r2SCAN+rVV10 predicts that Ba2 Pa1 Pr1 S6 (P21/c) has an electron DOS effective mass of 20 m0, a Nc at room temperature of 2.2e+21 cm⁻³, a spacing of the two lowest CBs of 0.00 eV, a hole mass of 3.7 m0, a hole DOS effective mass of 9.7 m0 and an effective DOS Nv (T = 300 K) of 7.5e+20 cm⁻³.